compound; symmetry; case; theory; remark; result
amorphous InGaZnO_x (In/Ga/Zn molar ratio 3/1/1); -; "O atom (bonded to 2 In and 1 Ga; 2.99 Å from the defect) at interstitial H (charge -1; as H on metal; nearest metals Ga at 1.6 Å, Ga at 2.1 Å, Ga at 3.1 Å, In at 3.2 Å and In at 3.2 Å)"; DFT (r2SCAN); "not checked against measurements; a learned potential made the glass; usually not the lowest form at this charge; without the cell's charged background, about 0.2 eV higher per unit of positive charge; with the core hole its sign may differ"; "initial-state O 1s core-level binding energy shift relative to the O average in the defect-free film -0.58 eV; initial-state contribution to the O 1s binding energy shift, referenced to the same atom with no defect present -0.22 eV"
an isolated pair of neutral Ga and Kr atoms; -; lowest electronic state found, head-on collision, by centre-of-mass energy; scalar-relativistic LDA; not checked against measurements; "turning-point distance for a collision energy of 1 eV 2.231 Å; turning-point distance for a collision energy of 3 eV 1.965 Å; turning-point distance for a collision energy of 10 eV 1.647 Å; turning-point distance for a collision energy of 30 eV 1.360 Å; turning-point distance for a collision energy of 100 eV 1.057 Å; turning-point distance for a collision energy of 300 eV 0.816 Å"
individual Ta atom on a free-standing 1H-MoS2 monolayer in which O occupies one S site of the upper S plane; -; -; HSE06+rVV10 on r2SCAN+rVV10 geometries; the same calculation in r2SCAN+rVV10 missed its lab check; "energy at the penetration transition state, referenced to the free atom -2.10 eV; saddle-point energy for permeation through the sheet, relative to an adatom on the pristine sheet 0.83 eV"
atomic O adsorbed on fluorinated β-Ga2O3(010), with 2.9 terminal F and 8.7 bridging F per nm²; -; coverage 0.73 per nm²; rev-vdW-DF2//r2SCAN+rVV10; "not checked against measurements; the surface is metastable, as it has a lower form; a bond of the surface opens"; "adsorption energy, negative when adsorption is favourable -1.86 eV; adsorption energy per half O2 molecule consumed, free O2 as reference 1.22 eV"
titanium disilicide (TiSi2); Fddd, no. 70; suspended (001)-oriented film, 2.98 nm in thickness,, with a the shortest axis and c the longest, 14 atomic layers, 300 K, current along [100]; DFT (r2SCAN); not checked against measurements; "width-normalised ballistic conductance for a chemical potential shift of -0.2 eV 24.5 G₀/nm; width-normalised ballistic conductance for a chemical potential shift of -0.1 eV 23.0 G₀/nm; width-normalised ballistic conductance for a chemical potential shift of +0.1 eV 20.9 G₀/nm; width-normalised ballistic conductance for a chemical potential shift of +0.2 eV 21.9 G₀/nm"
B13C2; R-3m; r2SCAN structure; LAK + Boltzmann transport with a constant mean free path; not checked against measurements; "orbital MR (B ⊥ I, Bλ = 100 T nm, three-axis average) 0.75 %; orbital MR (B ⊥ I, Bλ = 1000 T nm, three-axis average) 28 %; ordinary (orbital) longitudinal magnetoresistance averaged over three axes at a field–mean-free-path product of 100 T nm 0.45 %; ordinary (orbital) longitudinal magnetoresistance averaged over three axes at a field–mean-free-path product of 1000 T nm 17 %"
the aqueous half-reaction [SbCl(OH)5]⁻ + 2 H⁺ + 2 e⁻ ⇌ [SbCl(OH)3]⁻ + 2 H2O; -; -; ωB97M-V/SMD//B3LYP-D4 with no outer waters; "this method missed its lab check; the method's mean absolute error on like measurements is 0.49 V"; E°_red (vs. SHE) 0.64 V
an adlayer of CN on Hf/N-terminated HfN(100); -; 1.03 nm² cell; rev-vdW-DF2; -; "electron work function at a surface coverage of 1.0 nm⁻² 3.44 eV; mean net charge per adsorbate from Bader analysis, coverage 1.0 per nm² -0.87 e; electron work function at a surface coverage of 2.9 nm⁻² 4.56 eV; mean net charge per adsorbate from Bader analysis, coverage 2.9 per nm² -0.80 e; electron work function at a surface coverage of 3.9 nm⁻² 5.00 eV; mean net charge per adsorbate from Bader analysis, coverage 3.9 per nm² -0.77 e"
tetragonal (P42/nmc) Hf0.5Zr0.5O2 with Y on 3.12% of the cation sites, Gd on 3.12% of the cation sites and compensating vacancies on 1.56% of the O sites; -; stress-free, one quasi-random Hf15Zr15YGdO63 cell; r2SCAN+rVV10; not checked against measurements; "smallest pseudocubic lattice constant 5.083 Å; bpc (apc ≤ bpc ≤ cpc) 5.093 Å; length of the longest pseudocubic cell edge 5.170 Å"
zinc-blende GaP; F-43m; interstitial P, charge 0, spin 1/2, about Cs symmetry, nucleus: Ga with 4 P at 2.33 to 2.41 Å, 2.78 Å from the atom with the most spin, mean of 2 alike; PBEsol on HSE06 geometries; the isotropic part lacks core polarization; "A_iso(⁶⁹Ga) 32.6 MHz; ⁶⁹Ga anisotropic hyperfine parameter b (A∥ = a + 2b) -1.54 MHz"
amorphous InGaZnO4 with a low mass density of 4.75 g cm⁻³; -; Zn atom (bonded to 4 O at 1.90 to 2.17 Å), defect-free, quenched sample 2; LAK on r2SCAN geometries; "such values missed their lab check; a learned potential made the glass"; nuclear quadrupole coupling constant C_Q of ⁶⁷Zn 24.5 MHz
amorphous Si3N4 with 4.3 NH2 and 4.3 NH per nm²; -; "reaction Mo(cht)(CO)3 → Mo(cht)(CO)2* + CO (Mo(cht)(CO)3 = tricarbonyl(cycloheptatriene)molybdenum) at a full inhibitor layer of butanal (bound by butanal → C4H8O*; 0.9 per nm²), 1.16 nm² cell"; optB88-vdW//r2SCAN+rVV10; "not checked against measurements; an unconfirmed saddle; its edge-sharing tetrahedra may be unusually reactive; one patch of a glass that a learned potential made; the slab has a lower form"; "ΔE‡ relative to the separated reactants 0.29 eV; energy barrier with respect to the adsorbed state 1.38 eV; transition-state destabilization by the inhibitor (positive if raised), inhibited minus uninhibited surface at their respective best sites -0.18 eV"
the gas-phase ion-pair formation e⁻ + AlH2(NCO) → AlH(NCO)⁺ + H⁻ + e⁻; -; -; r2SCAN-D4//ωB97X-D3(BJ); not checked against measurements; thermodynamic energy threshold E_thr at 0 K 10.18 eV
Nb2O5 glass; -; reaction Nb-O + H2O → Nb-OH + H-O of one molecule with one Nb-O bond, at one 2.05 Å bond picked as typical, with the attacked Nb bonded to 7 O, and the leaving O to 2 Nb at an angle of 110° to the bond; transition-state theory on r2SCAN+rVV10; "not checked against measurements; a learned potential made the glass; other bonds change too; the search is unsure in glasses with a metal; the attacked bond doesn't fully break; no tunnelling or back reaction"; "log10 of the number of reactions per bond per second at 400 °C when equilibrated with the gas at 1 bar 0.0; log10 of the number of reactions per bond per second at 900 °C when equilibrated with the gas at 1 bar 2.0"
aqueous cleavage of the Si-H bond of Si(SiH3)(NH2)(OH)-H (a cluster model of silicon with nitrogen) by OH⁻; -; 3 further explicit waters, etchant at 1 mol/L, associative path; ωB97M-V/SMD//B3LYP-D4; "this method missed its lab check; the change with temperature is unreliable"; "ΔG‡ at 80 °C (maximum rise in G from the reactants or any prior minimum) 50.7 kJ/mol; base-10 logarithm of the per-bond Eyring rate in s⁻¹ at 80 °C and an etchant concentration of 1 mol L⁻¹ 5.4"
α-cristobalite SiO2(101) slab terminated with NH2 at 4.9 groups/nm²; -; inhibitor layer of butanethiol (bound by BuSH + NH2* → C4H9S* + NH3), 1.63 nm² cell; ωB97M-V//r2SCAN+rVV10; "r2SCAN+rVV10 missed its lab check on layers' densities and losses; the slab has a lower form; this layer may not form"; number of molecules per unit area at saturation (until sites run out or further molecules gain over 0.5 eV less than the first) 4.9 molecules per nm²